Simulation summary

We ran PBEsol on orthorhombic Mg3Pd2Zn (space group Cmmm) and found that its volume per atom is 16 Å^3/atom.

We ran PBEsol on Pt2Ni (space group Cmcm) (on the lattice of Ir2Ni) and found that its longitudinal wave velocity of the polycrystalline aggregate is 5.080 km s⁻¹, its aggregate shear-wave velocity VS is 2.449 km s⁻¹ and its Debye temperature from elastic constants is 349.1 K.